DFT results

Formula  Symmetry  Case  Functional  Result
CaAg2Al2  P4/nmm  -  r2SCAN  volume per atom 20.6 Å³/atom
Ca1 F4 Rb1 Tl1  #107  -  r2SCAN  avg. Bader charge (Rb) 0.90 e; avg. Bader charge (Tl) 0.85 e; avg. Bader charge (Ca) 1.65 e; avg. Bader charge (F) -0.85 e
Sr2Ir3PdSb4  P-4m2  121Sb Mössbauer spectrum  r2SCAN  mean IS (vs. InSb) 1.85 mm/s
Zr6PtSb2  P-62m  -  r2SCAN  interband part of Im ε(ω) at a photon energy of 0.5 eV 47; interband part of Im ε(ω) at a photon energy of 0.75 eV 36; interband part of Im ε(ω) at a photon energy of 1 eV 29; interband part of Im ε(ω) at a photon energy of 1.25 eV 32; interband part of Im ε(ω) at a photon energy of 1.5 eV 34; interband part of Im ε(ω) at a photon energy of 2 eV 21
Bi3 Cs3 Se8 U1  #166  -  r²SCAN+rVV10  U spin moment magnitude (with SOC) 1.83 Bohr magnetons
Ba3Al2Bi4  C2/c  -  r²SCAN shifted to the HSE06 gap with spin–orbit coupling  refractive index in the long-wavelength limit 3.86; ion-clamped dielectric constant 14.9; n at 589 nm 3.76; long-wavelength birefringence 0.319; birefringence at a wavelength of 589 nm 0.246; lowest photon energy with direct absorption coefficient α$_{dir}$ ≥ 1 μm⁻¹ 0.40 eV
I2 Si1 Tb2  #164  -  r²SCAN+rVV10  volume per atom 32.5 Å³/atom
Bi1 In1 Na4 O6  #5  -  r2SCAN  valence-band hole effective mass at an angle of 3° to the reciprocal axis a* 8.0 m_e; hole effective mass along [010] 12 m_e; effective mass of holes at 3° to the c-axis 16 m_e
Ca3Pt6Al2  Im-3m  -  r2SCAN  Pt–Al nearest-neighbor distance 2.55 Å; Ca–Pt nearest-neighbor distance 3.04 Å
Ge1 La1 Os1 Si1  #11  -  r2SCAN  ⟨V$_{Bader}$⟩(La) 21.6 Å^3; ⟨V$_{Bader}$⟩(Os) 23.0 Å^3; ⟨V$_{Bader}$⟩(Ge) 23.3 Å^3; ⟨V$_{Bader}$⟩(Si) 11.7 Å^3
Ni2PtSb  P4/mmm  -  r2SCAN  ρλ along the worst axis 36.7 ×10⁻¹⁶ Ω m²
C2 Nb4 Rh1  #63  -  r2SCAN  Nb–C nearest-neighbor distance 2.18 Å; Nb–Rh nearest-neighbor distance 2.57 Å
Mo1 Ni4 Pt3  #71  -  r2SCAN  Mo 4d partial density of states at the Fermi level per eV per Mo atom 1.49; Ni 3d partial density of states at the Fermi level per eV per Ni atom 1.50; Pt 5d partial density of states at the Fermi level per eV per Pt atom 0.61
Ge1 La4 S2 Se1  #10  -  r²SCAN+rVV10  La 5d partial density of states at the Fermi level per eV per La atom 0.53; La 4f partial density of states at the Fermi level per eV per La atom 0.10; Ge 4s partial density of states at the Fermi level per eV per Ge atom 0.001; Ge 4p partial density of states at the Fermi level per eV per Ge atom 0.16; Se 4p partial density of states at the Fermi level per eV per Se atom 0.054; S 3p partial density of states at the Fermi level per eV per S atom 0.049
K1 Mn1 P1  #129  -  r2SCAN  ab-plane hole mass 0.57 m_e
Ag2 S2 Se2 Sn1 Sr1  #5  -  r²SCAN+rVV10  valence-band separation E$_{v1}$ − E$_{v2}$ 1.88 eV